Calculated properties

Compound & Space group & Case & Functional & Remark & Result \\
\hline
Mg(BF4)F & C2/c & hole-type charge carriers & HSE06 + SOC & The holes are so heavy that they may hop rather than move in bands, which the calculation assumes & Seebeck coefficient α for a doping density of 1e+18/cm³ at 600 K 896 uV/K; Seebeck coefficient α for a doping density of 1e+19/cm³ at 600 K 698 uV/K; Seebeck coefficient α for a doping density of 1e+20/cm³ at 600 K 499 uV/K; Seebeck coefficient α for a doping density of 1e+21/cm³ at 600 K 300 uV/K \\
BaSbSe2F & P-1 & - & r2SCAN+rVV10 & - & average phonon frequency of the Ba atoms 99 cm-1; average phonon frequency of the Sb atoms 117 cm-1; average phonon frequency of the Se atoms 123 cm-1; average phonon frequency of the F atoms 220 cm-1 \\